Simulation summary

Q: What does Vashishta (force field) give for 3C-silicon carbide (ε = +4.5% along [111], all other strain components zero)?
A: The strain energy is 24.85 meV atom⁻¹ and the axial stress under uniaxial loading (tensile positive) is 16.97 GPa.

Q: What does DFT-PBE give for ordered Rb$_{0.5}$K$_{0.5}$Cl (P4/mmm, no. 123)?
A: The bulk modulus B is 15 GPa.
When Rb0.5K0.5Cl (alloy, rock salt, Fm-3m) is measured, the bulk modulus is 16.9 GPa (300 K, adiabatic, from single-crystal constants, resonance).